Simulation summary

formula	space group	system	theory	remark	result	experiment
gittinsite (CaZrSi2O7)	-	temperature: 300, mass of: Ca, mass: 10.0	Boltzmann equation in the hybrid HSE06, with Ca's mass set to 10	-	average lattice thermal conductivity at 300 K from the Boltzmann transport equation (HSE06, mass of one element changed) 3.81 W/m-K; κ_L along the highest-κ_L direction with one element's mass modified (BTE, HSE06, 300 K) 4.85 W/m-K; lattice thermal conductivity along the least conductive direction at 300 K (BTE, HSE06, atomic mass of one element changed) 3.07 W/m-K; lattice thermal conductivity anisotropy ratio κ_max/κ_min at 300 K (BTE, HSE06, one element's mass changed) 1.58; directionally averaged lattice thermal conductivity of the isotopically pure crystal at 300 K from the Boltzmann transport equation using HSE06, with an altered atomic mass for one element 3.83 W/m-K; average fractional linewidth Γ/ω at T = 300 K from the HSE06 phonon BTE with a fictitious mass for one atomic species 3.32 %	-
orthorhombic CaTiO3	Pnma	-	r2SCANh	-	magnetization M 0.0 μB/atom	-
In3AsS6	P-1	-	r2SCAN+rVV10	-	computed direct band gap 1.36 eV	-
SrPtSi	P213	(110) surface	r2SCAN+rVV10	-	vacuum work function 2.5 eV	-
Sc2In2S	R-3m	-	r2SCAN, from the optical spectrum	-	plasma frequency ω_p of the free electrons 4.46 eV	-
Ag2GaBO4	I-4	-	TASK	-	computed TASK band gap indirectness (E_dir − E_g) 0.34 eV	-
Zr3O	R-3c	spin-orbit: if heavy	DFT-r2SCAN	-	r2SCAN resistivity of a square wire of width 8 nm at 300 K, including any spin-orbit correction 54.9 micro-ohm cm	-
La2MgGeO6	R-3	-	DFT-HSE06	-	a-axis lattice thermal conductivity at 300 K (BTE, HSE06) 2.16 W/m-K; BTE-calculated LTC along the b axis at 300 K using HSE06 2.16 W/m-K; phonon thermal conductivity along c at 300 K from Boltzmann transport calculations with the HSE06 hybrid functional 2.99 W/m-K; phonon mean free path at 50% cumulative lattice thermal conductivity at 300 K (BTE, HSE06) 2.7 nm; average lattice thermal conductivity without isotope scattering at 300 K from the Boltzmann transport equation using HSE06 2.47 W/m-K; proportion of heat-carrying phonon scattering due to 4-phonon interactions at 300 K (Peierls-Boltzmann equation, HSE06 hybrid functional) 20.4 %	-
cotunnite HfO2	Pnma	temperature: 300, mass of: Hf, mass: 47.9	Boltzmann equation in r2SCAN, with Hf's mass set to 47.9	-	κ_l,avg (300 K, BTE, r2SCAN, mass of one element modified) 8.46 W/m-K; largest principal value of the r2SCAN BTE lattice thermal conductivity tensor at 300 K with the mass of one element artificially altered 9.12 W/m-K; lattice thermal conductivity along the least conductive direction at 300 K (BTE, r2SCAN, one element's atomic mass modified) 7.27 W/m-K; κ_lat anisotropy ratio (max/min) at 300 K from the r2SCAN phonon BTE with mass substitution on a single element 1.25; r2SCAN BTE isotope-pure κ_ph at T = 300 K, averaged over directions, with one element assigned a different mass 8.48 W/m-K; r²SCAN BTE mode-averaged phonon linewidth normalized by frequency at 300 K with mass substitution on one element 2.10 %	-
Y6C3Te2 (10-1)	C2/m	-	DFT-r2SCAN	-	vacuum work function 2.9 eV	-
alpha-SrAl2O4	-	temperature: 600, mass of: Sr, mass: 10.0	Boltzmann equation in r2SCAN, with Sr's mass set to 10	-	relative coherence contribution to the lattice thermal conductivity at 600 K (BTE, r2SCAN, one element's mass changed) 45.32 %; r2SCAN BTE 4ph share of heat-carrying phonon scattering at T = 600 K with mass substitution on one element 20.6 %; mean free path Λ_50 at which the normalized cumulative κ_lat reaches 0.5 (r²SCAN BTE, one element's mass modified, T = 600 K) 11.0 nm; r2SCAN phonon thermal conductivity in the a direction at 600 K from Boltzmann transport theory with one element's mass artificially altered 2.65 W/m-K; r2SCAN lattice thermal conductivity κ_lat in the b direction at 600 K from the Boltzmann transport equation with one element's mass altered 2.36 W/m-K; r²SCAN Boltzmann transport lattice thermal conductivity κ_lat along c at 600 K with an artificial mass for one element 2.84 W/m-K	-
MgHg2Te3	Cc	-	r2SCAN+rVV10	-	mass density 6.53 g/cc; formation energy with respect to competing phases 13 meV per atom; cohesive energy 2.24 eV per atom	-
La2CdIn5	P4/mmm	-	r2SCAN+rVV10	-	bulk modulus B 58 GPa	-
stannite Cu2ZnSiTe4	I-42m	-	DD-RSH-CAM with spin-orbit coupling	-	computed E_g^dir − E_g (DD-RSH-CAM) 0.11 eV	-
Ga3O3(PO4)	R3m	-	r2SCAN+rVV10	-	magnetization M 0.0 μB/atom	-
Sr2AuBi	Fm-3m	-	DFT-HSE06	-	highest zone-centre vibrational wavenumber from HSE06, excluding the LO shift 115 cm^-1; HSE06 integrated intensity of the strongest infrared band 767 km/mol per formula unit; ΣI_IR/V (all modes, HSE06) 6.07 km/mol per Å³; HSE06 IR intensity ratio I_max/ΣI 99 %; HSE06 frequency of the most intense IR mode 96 cm^-1	-
MgGa2GeN4	Pmn21	-	G0W0 with the Wannier-Mott model (from r2SCAN)	with the binding by the Wannier-Mott model	computed optical energy gap from BSE on top of G0W0 3.91 eV	-
CaPtGe3	I4mm	-	DFT-r2SCAN	-	modulus of rigidity 28.1 GPa; E-modulus 76.5 GPa	-
hexagonal TaB2	-	-	DFT-r2SCAN	-	enthalpy of formation -0.7 eV per atom	formation enthalpy = -209.2 kJ/mol (hexagonal, 298 K)
AgCdGaTe3	C2221	-	G0W0@r2SCAN (with r2SCAN's spin-orbit coupling added)	-	computed lowest direct energy gap at the G0W0 level including spin–orbit interaction 1.12 eV; computed difference between the direct and fundamental band gaps (G0W0+SOC) 0.00 eV	-
tetragonal TlInTe2	I4/mcm	(110) surface	r2SCAN+rVV10	-	specific surface energy 0.3 J m-2	-
Ho6OsO12	R-3	-	DFT-r2SCAN	4f moments left out; the magnetic order is undecided	magnetization M 0.1 μB/atom	-
CuZn2GaTe4	I-42m	-	Boltzmann equation in r2SCAN+rVV10	-	r2SCAN BTE coherent share of κ_lat at 300 K 1.06 %; κ_L anisotropy (max/min) at 300 K from the r²SCAN phonon BTE 1.01; r2SCAN BTE phonon thermal conductivity κ_ph in the direction of poorest heat conduction at 300 K 13.01 W/m-K; average relative linewidth ⟨Γ/ω⟩ at 300 K from the r2SCAN phonon Boltzmann equation 0.99 %; average lattice thermal conductivity at 300 K from the Boltzmann transport equation with r2SCAN 13.08 W/m-K	-
Mg2RuSn	F-43m	-	DFT-r2SCAN	-	mass density 6.41 g/cc; formation energy with respect to competing phases 160 meV per atom; cohesive energy 3.29 eV per atom; D(E_F) 0.60 per eV per atom	-